Calculated properties

Formula & Space group & Case & Functional & Remark & Result \\
\hline
AuInO$_2$ & R$\bar{3}$m & - & BEEF-vdW & - & formation energy per atom -1.03 eV atom⁻¹ \\
Pb$_5$SnS$_4$Se$_2$ & P$\bar{3}$m1 & - & SOGGA & - & volume 25.8 A^3/atom \\
ZrTi$_3$Ta$_4$Si$_4$ & I4mm & - & PBEsol & - & electronic DOS in a window of about ±0.4 eV centered on the Fermi energy 0.532 states/eV per atom; maximum zone-centre phonon frequency ω$_{max}$ of the modelled cell 406.2 1/cm; ΔE$_{mix}$ vs. P4/nmm ZrTaSi and P4/nmm TiTaSi 13.03 meV/atom \\
LiPd$_2$Ni$_9$ & P$\bar{3}$m1 & - & r2SCAN+rVV10 & - & electronic DOS in a window of about ±0.4 eV centered on the Fermi energy 0.875 states/eV per atom; spin polarisation in the vicinity of the Fermi level -66.96 %; largest single-site spin moment (m$_{max}$) 0.781 μ_B \\
CoPdNi$_4$ & Cmmm & (001) plane strained biaxially by +0.75% & PBEsol & - & volume 11.2 A^3/atom \\
NaHf$_2$N$_3$ & P$\bar{3}$m1 & (0001) plane strained biaxially by +0.5% & PET-MAD-S 1.6 (machine-learned potential) & - & volume 12.6 A^3/atom \\
Ca$_5$TeSe$_4$ & Immm & at 1 GPa & r2SCAN & - & volume 26.9 A^3/atom \\
Al4AuCu & I422 & - & HSE06 & - & frequency of the lowest Γ-point optical mode (negative values denote imaginary frequencies) 88.35 1/cm \\
In$_2$Ga$_5$P$_3$As$_4$ & R3m & - & PET-OMat-S (machine-learned potential) & without LO-TO splitting & highest optical phonon frequency at Γ 350 1/cm \\
W$_2$O$_3$ & P6$_3$/mmc & - & r2SCAN+D3(BJ) & - & frequency of the lowest Γ-point optical mode (negative values denote imaginary frequencies) -378.8 1/cm \\
Mg$_7$BeSe$_8$ & P3m1 & - & PET-OMat-S+D3(BJ) (machine-learned potential) & - & bulk modulus 52 GPa \\
Sn$_2$SiGe$_3$ & P3m1 & - & HSE06 & without LO-TO splitting & highest optical phonon frequency at Γ 360 1/cm \\
full-Heusler MnCo$_2$Sn & - & - & PET-OMat-S (machine-learned potential) & without LO-TO splitting & highest optical phonon frequency at Γ 241 1/cm \\
MoWGe4 & Cmmm & at 9 GPa & r2SCAN & - & volume 14.4 A^3/atom \\
WSn2 & I4/mcm & - & HSE06 & - & bulk modulus 144 GPa \\
SrHfN$_2$ & P4/nmm & - & HSE06 & - & calculated minimum direct band gap 2.651 eV \\